WC (space group P$\bar{6}$m2, No. 187), vanadium impurity atoms dissolved, chemical-potential range limited by precipitation of the pure elements or by vacancies forming spontaneously, without other compounds as competing phases
functional: PBEsol on r²SCAN geometries
remark: the same calculation in r2SCAN missed its lab check
equilibrium activation energy Q for diffusion via W vacancies in the W-rich limit, measured from its lowest-energy site: 10.42 eV
Q (V_W mechanism, equilibrium, C-rich, from the most stable site): 9.93 eV